Calculated properties

FrFe2Se3 (space group Cmcm) by r²SCAN+rVV10 → sizes of spin moments (with spin-orbit coupling, Fe) 3.20 μB
La2FeSbO7 (space group Imma) by r²SCAN+U shifted to the HSE06 gap → onset of direct absorption at 1 per μm 3.69 eV, theoretical onset above band gap 0.27 eV, onset of direct absorption at 10 per μm 4.29 eV, direct absorption at 589 nm 0.00 per μm, efficiency of an ideal solar cell 0.5 μm thick by direct absorption 0.5 %
TiNiAl (space group Amm2) by r²SCAN → electrons per atom (filled shells, Ti 3d) 2.9, band centre from the Fermi level (filled shells, Ti 3d) -1.57 eV, electrons per atom (filled shells, Ni 3d) 8.8, band centre from the Fermi level (filled shells, Ni 3d) -2.33 eV, electrons per atom (filled shells, Al 3p) 2.6, band centre from the Fermi level (filled shells, Al 3p) -3.41 eV
Mg2Al2Se3S2 (space group P-3m1) by r²SCAN+rVV10 → electron effective mass 0.41 electron masses
ScPd5Ga (space group P4/mmm) by r²SCAN → permittivity at 633 nm (ε1) 13, permittivity at 633 nm (ε2) 27
HI2 (space group C2/m) by r²SCAN+rVV10 → absorption of a small sphere in water (400 to 700 nm) 11 μm²/μm³, absorption of a small sphere in water (700 to 1350 nm) 1.8 μm²/μm³
tin(II) bromide iodide (SnIBr) (space group P3m1) by r²SCAN+rVV10 → volume 37.0 Å³ per atom
La4As3Se (space group Pmmm) by r²SCAN+rVV10 → width of hyperbolic range 0.00 eV, mean interband ε2 from 800 to 2500 nm 0.81